DFT results

compound, space group, system, theory, remark, N_p↑ − N_p↓ in the atom's PAW sphere [electrons]
monoclinic HfO2, -, "Sc(Hf)–Ti(Hf) center, charge 0, spin 1/2, about C1 symmetry, nucleus: O with 3 Hf at 2.03 to 2.16 Å, 2.85 Å from the atom with the most spin", hybrid DFT (HSE06), "a lower, rearranged state exists", 0.032
ZrHfO4, "Pc, #7", "La(Hf)–V(O) center, polar orthorhombic phase, Hf and Zr in alternate (001) planes, charge +2, spin 1/2, on the O site with 2 Hf and 1 Zr at a mean 2.11 Å, about C1 symmetry, nucleus: O with 1 Hf at 2.01 Å, 1 Zr at 2.15 Å and 1 La at 2.46 Å, 2.33 Å from the atom with the most spin", hybrid DFT (HSE06), the defect's images may have set the spin's place, 0.265
monoclinic ZrO2, "P2_1/c, #14", "C(O)–Ca(Zr) center, charge -1, spin 1/2, on the O site with 3 Zr at a mean 2.09 Å, about C1 symmetry, nucleus: O with 4 Zr at 2.12 to 2.27 Å, 2.7 Å from the atom with the most spin", hybrid DFT (HSE06), -, 0.008